[LAK on r2SCAN geometries] amorphous In-Zn oxide (In:Zn = 5:1), O atom (of a hydroxyl; neighbours Zn at 2.04 Å (which has 5 O), In at 2.23 Å (5 O), In at 2.36 Å (6 O); H at 0.992 Å; 0.99 Å from the defect) at interstitial H (charge +1; as a hydroxyl; nearest metals Zn at 2.4 Å, In at 2.6 Å, Zn at 2.7 Å, In at 2.7 Å and In at 2.8 Å) (remark: such values missed their lab check; a learned potential made the glass): quadrupole coupling C_Q of ¹⁷O = -4.76 MHz, field-gradient asymmetry η = 0.57
[r2SCAN] amorphous In-Ga-Zn oxide (In:Ga:Zn = 1:4:1), O atom (bonded to 1 In and 2 Ga; 2.70 Å from the defect) at an O vacancy holding one H (charge +1; as H on metal; the missing O was bonded to 3 Ga and 1 Zn; nearest metals Ga at 1.8 Å, Ga at 2.0 Å, Ga at 2.4 Å, Zn at 2.6 Å and Ga at 3.6 Å) (remark: such values missed their lab check; a learned potential made the glass): quadrupole coupling C_Q of ¹⁷O = 5.70 MHz, field-gradient asymmetry η = 0.13
[LAK on r2SCAN geometries] amorphous oxide with a metal composition of In:Ga:Zn = 2:1:3, O atom (bonded to 1 In, 1 Ga and 2 Zn at 1.88 to 2.31 Å), sample 4, generated by quenching, no defect introduced (remark: such values missed their lab check; a learned potential made the glass): quadrupole coupling C_Q of ¹⁷O = 1.65 MHz
[HSE06 on r2SCAN geometries] amorphous oxide with a metal composition of In:Ga:Zn = 1:3:6, O atom (bonded to 1 Ga and 3 Zn; 3.09 Å from the defect) at an O vacancy (charge 0; the missing O was bonded to 1 Ga and 3 Zn; nearest metals Zn at 1.5 Å, Ga at 2.2 Å, Zn at 2.4 Å, Zn at 2.6 Å and Ga at 3.1 Å) (remark: such values missed their lab check; a learned potential made the glass; it may ionize in a larger cell): quadrupole coupling C_Q of ¹⁷O = 4.14 MHz
[HSE06 on r2SCAN geometries] amorphous In-Ga oxide (In:Ga = 3:1), O atom (bonded to 3 In; to 4 In without the defect; 3.24 Å from the defect) at an O vacancy with one H 3.6 Å away (charge -1; as H on metal; the missing O was bonded to 3 In and 1 Ga; the metals nearest to the vacant site are Ga at 1.3 Å, In at 1.7 Å, In at 2.6 Å, In at 2.6 Å and In at 3.7 Å) (remark: such values missed their lab check; a learned potential made the glass; metals trap two of the electrons, and in HSE06 such forms are almost never as stable as charge +1): quadrupole coupling C_Q of ¹⁷O = 5.72 MHz
[HSE06 on r2SCAN geometries] amorphous In-Ga-Zn oxide (In:Ga:Zn = 3:1:1), O atom (bonded to 4 In; 3.22 Å from the defect) at an O vacancy holding two H (charge +2; as one H on metal and a hydroxyl; the missing O was bonded to 1 In and 2 Ga; nearest metals Ga at 1.9 Å, Ga at 2.2 Å, In at 2.8 Å, In at 3.4 Å and In at 3.5 Å) (remark: such values missed their lab check; a learned potential made the glass): quadrupole coupling C_Q of ¹⁷O = 1.85 MHz
[HSE06 on r2SCAN geometries] amorphous In-Ga-Zn oxide (In:Ga:Zn = 3:2:1), O atom (bonded to 2 In and 2 Ga; to 2 In and 1 Ga without the defect; 3.15 Å from the defect) at interstitial H (charge -1; as a hydroxyl; nearest metals In at 2.6 Å, In at 2.6 Å, Ga at 2.7 Å, In at 2.7 Å and Ga at 3.0 Å) (remark: such values missed their lab check; a learned potential made the glass; it may ionize in a larger cell; metals trap two of the electrons, and in HSE06 such forms are almost never as stable as charge +1): quadrupole coupling C_Q of ¹⁷O = -2.32 MHz
[r2SCAN] In2O3 in the amorphous phase, O atom (bonded to 4 In; 3.42 Å from the defect) at an O vacancy (charge +2; the missing O was bonded to 3 In; nearest metals In at 2.0 Å, In at 2.1 Å, In at 2.2 Å, In at 3.4 Å and In at 3.6 Å) (remark: such values missed their lab check; a learned potential made the glass): quadrupole coupling C_Q of ¹⁷O = -1.11 MHz, field-gradient asymmetry η = 0.41